Relaxed structures from a DFT study of As on Al's site at the As core of the 30° Shockley partial in AlAs (F-43m)

They can include metastable forms and reference structures, such as a clean host or a free molecule. Learned potentials proposed many of the starting structures, and made any amorphous part.

The defect in the dipole's cell (Al287As289, charge +2), relaxed in r2SCAN:
576
Lattice="21.4726 -19.6914 0.9582 20.3661 19.6914 -0.876 0 0 16.0645" pbc="T T T"
As 12.513 9.439 -0.393
Al 14.851 10.236 -0.268
Al 28.765 10.239 -0.306
As 17.208 6.143 -0.214
As 24.176 6.135 -0.17
Al 19.532 6.952 -0.176
Al 26.482 6.958 -0.221
As 19.513 9.411 -0.193
As 26.461 9.41 -0.229
Al 21.833 10.226 -0.183
As 14.88 12.703 -0.246
Al 17.216 13.509 -0.166
Al 24.157 13.504 -0.175
As 21.93 2.855 -0.088
Al 24.234 3.681 -0.108
As 21.842 12.686 -0.15
As 17.281 15.972 -0.083
As 24.191 15.964 -0.099
Al 19.619 16.805 -0.053
Al 22.057 0.401 0.044
As 12.953 -0.45 0.114
As 19.75 -0.419 0.062
Al 15.228 0.435 0.075
As 17.593 -3.696 0.22
Al 19.9 -2.874 0.179
Al 26.904 -2.869 0.238
As 29.337 -6.944 0.38
As 31.688 -3.602 0.382
Al 13.006 -2.933 0.353
Al 10.746 -6.311 0.482
Al 31.667 -6.098 0.473
As 10.774 -3.895 0.486
As 8.404 -7.012 0.6
Al 6.128 -2.898 0.719
Al 34.049 -2.856 0.801
As 6.196 -0.421 0.857
As 41.273 -0.421 1.046
Al 3.941 0.446 0.959
Al 38.975 0.416 1.099
As 34.25 -0.394 1.166
As 4.237 2.891 1.192
Al 6.59 3.705 1.246
As 6.65 6.162 1.353
As 11.327 3.009 1.452
Al 34.575 3.775 1.463
As 34.591 6.211 1.507
Al 8.993 6.956 1.523
Al 11.344 10.264 1.598
As 9.66 -0.554 1.716
As 32.257 3.042 1.665
Al 13.702 3.699 1.733
As 13.694 6.158 1.685
Al 29.943 7.011 1.662
As 29.937 9.45 1.681
Al 27.692 3.7 1.844
As 20.697 6.132 1.841
As 27.653 6.152 1.779
Al 16.028 6.958 1.779
Al 23.012 6.952 1.837
As 16.02 9.42 1.753
As 22.992 9.41 1.822
Al 18.349 10.229 1.812
Al 25.306 10.23 1.787
As 18.369 12.691 1.844
As 25.314 12.69 1.817
As 18.438 2.853 1.887
As 25.404 2.86 1.905
Al 20.755 3.675 1.907
Al 20.694 13.509 1.866
As 20.75 15.971 1.948
Al 23.072 16.805 1.932
As 30.12 -0.422 2.025
Al 25.547 0.408 2.028
As 16.285 -0.428 2.129
As 23.251 -0.423 2.053
Al 18.59 0.401 2.068
As 11.856 0.549 2.114
Al 32.264 0.673 2.102
As 18.763 -16.817 2.19
Al 21.084 -15.984 2.155
As 21.146 -13.526 2.24
Al 23.471 -12.705 2.245
As 21.08 -3.693 2.194
Al 16.437 -2.885 2.232
Al 23.393 -2.877 2.194
Al 16.541 -12.685 2.303
As 16.537 -10.238 2.336
As 23.493 -10.244 2.28
Al 18.851 -9.421 2.288
Al 25.819 -9.429 2.319
As 18.826 -6.966 2.28
As 25.812 -6.966 2.298
Al 21.141 -6.149 2.257
As 28.101 -3.683 2.283
Al 30.429 -2.862 2.334
Al 14.191 -6.188 2.368
Al 28.139 -6.149 2.367
As 14.148 -3.737 2.358
Al 9.64 -2.987 2.437
As 30.49 -10.259 2.454
Al 11.894 -9.456 2.469
As 11.883 -7.013 2.509
As 32.84 -6.945 2.51
Al 7.26 -6.185 2.622
Al 35.186 -6.17 2.713
As 7.307 -3.721 2.676
Al 7.522 0.463 2.747
As 35.244 -3.702 2.793
Al 37.603 -2.895 2.891
As 2.851 -0.421 2.965
Al 0.557 0.422 3.015
As 37.822 -0.436 3.09
Al 35.549 0.41 3.154
As 7.81 2.859 3.244
As 35.683 2.872 3.426
Al 10.187 3.607 3.522
Al 33.435 7.003 3.537
As 10.175 6.09 3.559
As 12.51 9.421 3.629
Al 31.101 3.844 3.684
As 31.102 6.263 3.667
Al 12.504 6.943 3.677
Al 28.771 10.236 3.706
As 14.879 2.806 3.786
As 28.861 2.877 3.845
As 17.19 6.113 3.8
As 24.18 6.135 3.843
Al 19.517 6.937 3.84
Al 26.486 6.962 3.792
As 19.508 9.401 3.822
As 26.463 9.414 3.785
Al 14.846 10.23 3.751
Al 21.829 10.224 3.832
As 14.871 12.7 3.775
Al 24.168 13.512 3.839
As 21.934 2.855 3.924
Al 17.22 3.646 3.864
Al 24.236 3.68 3.905
As 21.85 12.687 3.863
Al 17.208 13.505 3.854
As 17.265 15.968 3.942
As 24.233 15.978 3.91
Al 28.954 0.418 4.024
Al 19.601 16.8 3.966
As 19.791 -0.423 4.068
As 26.681 -0.425 4.071
Al 15.04 0.344 4.123
Al 22.087 0.402 4.051
As 22.224 -16.811 4.157
Al 17.628 -15.982 4.216
Al 24.556 -15.98 4.167
As 17.61 -3.704 4.235
As 24.574 -3.696 4.223
Al 19.913 -2.877 4.194
As 17.676 -13.525 4.295
As 24.627 -13.521 4.255
Al 19.993 -12.701 4.257
Al 26.959 -12.705 4.315
As 20.004 -10.243 4.293
As 26.992 -10.239 4.339
Al 22.324 -9.425 4.285
As 22.307 -6.966 4.273
Al 17.665 -6.159 4.293
Al 24.629 -6.155 4.293
Al 26.891 -2.876 4.259
As 13.07 -10.255 4.446
Al 15.382 -9.439 4.358
Al 29.325 -9.424 4.442
As 15.361 -6.994 4.363
As 29.339 -6.946 4.397
As 31.7 -3.608 4.397
Al 13.016 -3.037 4.433
As 12.813 -0.67 4.373
Al 10.687 -6.178 4.507
Al 31.671 -6.104 4.489
As 10.664 -3.702 4.541
As 8.391 -7.008 4.617
Al 6.193 -2.892 4.723
Al 34.072 -2.883 4.798
As 6.456 -0.425 4.812
Al 4.106 0.417 4.936
As 41.219 -0.426 5.077
Al 38.931 0.418 5.139
Al 32.233 0.673 5.091
As 34.377 -0.436 5.155
As 4.266 2.873 5.199
Al 6.61 3.685 5.26
As 6.66 6.148 5.361
Al 34.587 3.771 5.456
As 34.594 6.207 5.525
Al 9.003 6.938 5.537
As 11.387 2.727 5.628
As 32.278 3.021 5.648
Al 11.344 10.26 5.614
As 13.683 6.102 5.707
Al 29.939 7.014 5.697
As 29.933 9.451 5.704
Al 13.715 3.628 5.775
Al 27.687 3.703 5.842
As 27.649 6.153 5.796
Al 16.016 6.932 5.792
Al 23.01 6.946 5.849
As 16.014 9.399 5.767
As 22.985 9.402 5.837
Al 18.343 10.217 5.826
Al 25.298 10.215 5.803
As 25.293 12.668 5.837
As 18.438 2.853 5.89
As 25.399 2.86 5.921
Al 20.753 3.673 5.915
As 20.696 6.129 5.854
As 18.368 12.681 5.856
Al 20.693 13.505 5.877
Al 23.075 16.808 5.931
As 30.236 -0.384 6.015
As 20.753 15.967 5.953
As 16.338 -0.439 6.084
As 23.238 -0.423 6.085
Al 18.622 0.401 6.056
Al 25.53 0.408 6.066
As 18.752 -16.816 6.211
Al 21.075 -15.981 6.175
As 21.078 -3.693 6.217
Al 16.453 -2.894 6.244
Al 23.39 -2.877 6.214
As 21.141 -13.523 6.257
Al 16.542 -12.686 6.32
Al 23.465 -12.697 6.262
As 23.491 -10.237 6.296
Al 18.85 -9.421 6.309
Al 25.818 -9.424 6.337
As 18.824 -6.966 6.304
As 25.816 -6.959 6.314
Al 21.138 -6.15 6.278
As 28.115 -3.671 6.295
Al 30.444 -2.835 6.337
Al 11.688 0.324 6.298
As 16.536 -10.239 6.362
Al 14.211 -6.245 6.404
Al 28.144 -6.141 6.382
As 14.197 -3.818 6.396
As 30.493 -10.274 6.468
Al 11.892 -9.467 6.458
As 11.888 -7.029 6.462
As 32.837 -6.948 6.529
Al 7.235 -6.22 6.647
Al 35.18 -6.165 6.735
As 7.237 -3.774 6.728
Al 9.547 -3.023 6.657
As 35.229 -3.692 6.827
Al 37.587 -2.886 6.915
As 2.876 -0.416 6.909
Al 0.579 0.42 6.986
Al 7.382 0.436 6.962
As 37.75 -0.42 7.133
Al 35.466 0.462 7.224
As 9.55 -0.616 7.281
As 7.778 2.858 7.281
As 35.665 2.904 7.453
Al 10.173 3.586 7.565
As 10.173 6.073 7.571
Al 33.43 7.007 7.554
As 12.511 9.412 7.642
Al 31.102 3.764 7.684
As 31.116 6.205 7.678
Al 12.503 6.932 7.687
Al 28.764 10.235 7.724
As 14.953 2.848 7.82
As 17.207 6.136 7.816
Al 26.481 6.955 7.81
As 19.509 9.407 7.839
As 26.459 9.406 7.802
Al 14.847 10.223 7.763
Al 21.828 10.222 7.849
As 14.877 12.692 7.786
As 21.928 2.855 7.939
As 28.844 2.893 7.856
Al 17.27 3.68 7.883
Al 24.233 3.68 7.922
As 24.175 6.134 7.86
Al 19.53 6.948 7.855
As 21.835 12.68 7.881
Al 17.213 13.503 7.865
Al 24.149 13.498 7.856
As 17.279 15.968 7.948
As 24.175 15.956 7.93
Al 29.026 0.457 7.993
Al 19.616 16.803 7.977
As 19.765 -0.42 8.097
As 26.74 -0.412 8.073
Al 15.241 0.408 8.09
Al 22.065 0.402 8.077
As 22.231 -16.812 8.164
Al 17.622 -15.98 8.238
Al 24.563 -15.982 8.17
As 24.582 -3.688 8.238
Al 19.908 -2.874 8.217
As 13.005 -0.475 8.217
As 17.674 -13.524 8.315
As 24.628 -13.523 8.261
Al 19.992 -12.7 8.275
Al 26.963 -12.714 8.323
As 20.006 -10.242 8.311
Al 22.325 -9.422 8.303
As 22.311 -6.963 8.289
Al 17.66 -6.156 8.317
Al 24.632 -6.148 8.308
As 17.605 -3.699 8.265
Al 26.901 -2.867 8.268
As 26.992 -10.246 8.351
Al 15.377 -9.45 8.392
As 15.36 -7.008 8.413
As 29.337 -6.95 8.411
As 31.688 -3.604 8.415
Al 13.029 -2.939 8.358
As 13.052 -10.239 8.466
Al 29.326 -9.431 8.452
Al 10.748 -6.317 8.511
Al 31.666 -6.1 8.505
As 10.787 -3.907 8.526
As 8.403 -7.018 8.632
Al 6.108 -2.902 8.745
Al 34.048 -2.858 8.834
As 6.152 -0.43 8.879
Al 3.915 0.445 8.98
As 41.271 -0.424 9.076
Al 38.974 0.414 9.13
As 34.251 -0.395 9.2
As 4.235 2.888 9.222
Al 6.595 3.69 9.28
As 6.65 6.151 9.384
Al 34.575 3.774 9.497
As 34.592 6.209 9.543
Al 8.998 6.932 9.546
As 11.432 2.817 9.648
Al 11.343 10.256 9.626
As 32.257 3.042 9.699
As 13.7 6.137 9.722
Al 29.944 7.013 9.695
As 29.938 9.452 9.713
As 9.6 -0.619 9.809
Al 13.754 3.675 9.789
As 27.653 6.153 9.812
Al 16.031 6.952 9.809
As 16.018 9.414 9.785
Al 18.347 10.226 9.844
Al 25.301 10.221 9.819
As 25.299 12.675 9.848
As 18.447 2.86 9.918
As 25.403 2.861 9.936
Al 20.762 3.677 9.937
Al 27.692 3.701 9.876
As 20.699 6.133 9.873
Al 23.013 6.95 9.869
As 22.988 9.406 9.854
As 18.366 12.689 9.876
Al 20.69 13.507 9.898
As 20.744 15.969 9.98
Al 23.065 16.804 9.962
As 23.252 -0.421 10.09
As 30.12 -0.421 10.058
Al 11.786 0.411 10.113
Al 18.611 0.409 10.102
Al 25.548 0.409 10.063
Al 32.265 0.673 10.137
As 18.761 -16.819 10.222
Al 21.08 -15.984 10.185
As 21.085 -3.692 10.232
Al 23.396 -2.875 10.229
As 16.311 -0.417 10.157
As 21.143 -13.526 10.27
Al 16.543 -12.69 10.343
Al 23.466 -12.703 10.274
As 23.49 -10.243 10.31
Al 18.853 -9.421 10.326
Al 25.815 -9.426 10.347
As 18.83 -6.966 10.32
As 25.81 -6.963 10.328
Al 21.143 -6.149 10.294
As 28.099 -3.679 10.312
Al 16.443 -2.873 10.268
As 16.542 -10.245 10.386
Al 14.187 -6.171 10.411
Al 28.135 -6.143 10.392
As 14.146 -3.712 10.39
Al 9.569 -3.019 10.444
Al 30.428 -2.86 10.365
As 30.492 -10.277 10.478
Al 11.895 -9.453 10.503
As 11.885 -7.009 10.543
As 32.839 -6.951 10.54
Al 7.241 -6.208 10.65
Al 35.185 -6.174 10.744
As 7.258 -3.758 10.706
As 35.245 -3.705 10.825
Al 7.501 0.417 10.764
Al 37.604 -2.897 10.923
As 2.842 -0.423 10.997
Al 0.552 0.42 11.047
As 37.825 -0.438 11.124
Al 35.552 0.408 11.187
As 7.808 2.832 11.273
As 35.684 2.87 11.459
Al 10.175 3.609 11.576
As 10.171 6.093 11.585
Al 33.436 7.007 11.572
Al 31.101 3.847 11.717
As 31.103 6.267 11.701
Al 12.504 6.942 11.704
As 12.511 9.42 11.659
Al 28.777 10.245 11.738
As 14.933 2.86 11.846
As 17.205 6.135 11.835
Al 26.489 6.966 11.825
As 26.468 9.419 11.817
Al 14.847 10.23 11.782
As 14.872 12.7 11.807
As 28.861 2.88 11.878
Al 17.265 3.677 11.906
Al 24.239 3.683 11.939
As 24.184 6.138 11.876
Al 19.53 6.95 11.873
As 19.512 9.41 11.855
Al 21.833 10.228 11.865
As 21.848 12.689 11.896
Al 17.208 13.505 11.886
Al 24.166 13.511 11.87
As 24.223 15.976 11.943
As 21.938 2.858 11.958
As 17.267 15.969 11.976
Al 19.603 16.8 12.001
As 19.792 -0.418 12.11
As 26.682 -0.423 12.105
Al 15.082 0.416 12.122
Al 22.09 0.406 12.089
Al 28.955 0.42 12.057
As 22.218 -16.812 12.186
Al 24.547 -15.979 12.19
Al 19.915 -2.873 12.23
Al 17.629 -15.986 12.25
As 17.679 -13.531 12.332
As 24.622 -13.52 12.283
Al 19.995 -12.703 12.29
Al 26.952 -12.7 12.336
As 20.008 -10.245 12.328
Al 22.327 -9.426 12.319
As 22.31 -6.967 12.307
Al 17.666 -6.15 12.328
Al 24.631 -6.154 12.326
As 17.61 -3.694 12.273
As 24.576 -3.695 12.257
Al 26.893 -2.874 12.291
As 12.746 -0.418 12.254
As 26.989 -10.234 12.364
Al 15.379 -9.424 12.398
As 15.357 -6.971 12.405
As 29.337 -6.935 12.418
As 31.701 -3.606 12.427
Al 12.961 -2.875 12.375
As 13.071 -10.249 12.481
Al 29.319 -9.41 12.452
Al 10.693 -6.152 12.533
Al 31.671 -6.101 12.516
As 10.652 -3.664 12.547
As 8.397 -6.996 12.646
Al 6.18 -2.897 12.755
Al 34.073 -2.882 12.828
As 6.441 -0.429 12.848
Al 4.098 0.417 12.966
As 41.224 -0.427 13.115
Al 32.234 0.674 13.12
As 34.377 -0.435 13.186
Al 38.935 0.416 13.174
As 4.253 2.875 13.222
Al 6.591 3.694 13.265
As 6.651 6.159 13.38
Al 34.588 3.772 13.488
Al 8.978 6.997 13.528
As 34.595 6.208 13.557
Al 11.344 10.272 13.639
As 11.368 2.831 13.677
As 32.279 3.022 13.68
As 13.687 6.13 13.742
Al 29.942 7.022 13.73
As 29.938 9.461 13.737
Al 13.723 3.665 13.815
As 27.651 6.158 13.829
Al 16.025 6.947 13.827
As 16.018 9.411 13.8
Al 25.301 10.219 13.835
As 18.45 2.862 13.934
Al 27.688 3.706 13.875
As 20.701 6.134 13.888
Al 23.015 6.95 13.882
As 22.989 9.405 13.87
Al 18.348 10.224 13.859
As 18.372 12.687 13.89
As 25.296 12.672 13.869
Al 20.697 13.509 13.912
As 30.238 -0.382 14.047
As 25.401 2.862 13.955
Al 20.765 3.678 13.953
As 20.758 15.971 13.989
Al 23.081 16.81 13.968
As 16.304 -0.418 14.116
As 23.239 -0.423 14.122
Al 18.608 0.41 14.089
Al 25.532 0.41 14.101
As 18.754 -16.818 14.245
Al 21.076 -15.982 14.207
Al 23.392 -2.877 14.248
As 21.143 -13.525 14.29
Al 23.466 -12.698 14.294
As 23.494 -10.238 14.328
Al 18.853 -9.42 14.341
As 18.827 -6.965 14.335
As 25.819 -6.958 14.346
Al 21.142 -6.15 14.31
As 21.08 -3.693 14.25
As 28.117 -3.67 14.327
Al 16.44 -2.874 14.269
Al 11.623 0.449 14.291
Al 16.543 -12.684 14.352
As 16.538 -10.235 14.392
Al 25.821 -9.422 14.367
Al 14.187 -6.159 14.411
Al 28.146 -6.14 14.411
As 14.137 -3.693 14.372
Al 30.446 -2.833 14.368
As 30.483 -10.229 14.478
Al 11.895 -9.449 14.488
As 11.886 -7.004 14.491
As 32.839 -6.938 14.558
Al 7.239 -6.217 14.677
Al 9.544 -3.015 14.669
Al 35.183 -6.16 14.766
As 7.238 -3.77 14.757
As 35.231 -3.688 14.859
Al 37.589 -2.884 14.948
As 2.89 -0.414 14.953
Al 0.588 0.42 15.025
Al 7.378 0.462 14.98
As 37.751 -0.419 15.166
As 9.55 -0.599 15.261
Al 35.467 0.463 15.256
As 7.75 2.889 15.292
As 35.667 2.904 15.484
Al 10.091 3.756 15.529
As 10.14 6.203 15.561
Al 33.431 7.012 15.584
Al 31.102 3.767 15.715
As 31.117 6.208 15.709
Al 12.499 6.966 15.714
As 14.944 2.867 15.859
As 28.845 2.894 15.888
Al 17.27 3.688 15.92
Al 29.027 0.458 16.025
As 26.743 -0.414 16.105
As 22.233 -16.812 16.198
Al 24.563 -15.981 16.201
Al 17.624 -15.98 16.27
As 17.677 -13.524 16.346
As 24.63 -13.522 16.294
Al 19.995 -12.701 16.307
As 20.009 -10.243 16.342
Al 22.329 -9.424 16.335
As 22.314 -6.965 16.322
Al 17.656 -6.152 16.341
Al 24.635 -6.15 16.341
As 24.585 -3.69 16.271
Al 26.964 -12.71 16.351
As 26.994 -10.242 16.383
Al 15.37 -9.429 16.406
As 15.345 -6.977 16.409
As 13.051 -10.232 16.494
Al 29.325 -9.422 16.484
